Computed values

Crystal	Space group	System	Functional	Minimum Gd–Si interatomic distance in charge state +1 [Å]	off-center displacement of Gd (charge state +1) [Å]	Minimum Gd–Si interatomic distance in charge state -1 [Å]	off-center displacement of Gd (charge state -1) [Å]
ordered Ge0.25Si0.75	P-4m2	Gd-on-Ge substitution, ordered alloy	DFT (r2SCAN)	2.70	0.98	2.77	0.99